Calculated properties

Calculations on the etch step *Al + *NH2 + HCl(g) → *Al-Cl + NH3(g) (HCl turning NH2 into NH3; once the site has reacted with 1 HCl) on AlN(10-10) surface with one terminal Al-F bond per top-layer Al and one terminal N-H bond per top-layer N (0.93 nm² cell) with r2SCAN+rVV10 (remark: includes the relief of any strain from the step before) yield a Al-Cl distance in the product between the atoms that were meant to bond of 3.85 Å.